Calculated properties

A substitutional scandium impurity at the aluminum site next to a substitutional zirconium impurity at the aluminum site in AlN (aluminium nitride) (charge 0, spin 1/2, about C1 symmetry, nucleus: N with 3 Al at 1.86 to 1.89 Å and 1 Zr at 2.12 Å, 2.12 Å from the atom with the most spin) was studied in DD-PBE0 on HSE06 geometries, where its isotropic hyperfine parameter A_iso of ¹⁴N equals 10.2 MHz, its dipolar hyperfine coupling T of ¹⁴N (A∥ = A_iso + 2T) equals 1.72 MHz, its C_Q(¹⁴N) equals -0.95 MHz and its atomic spin population (Voronoi partitioning) equals 0.036 electrons.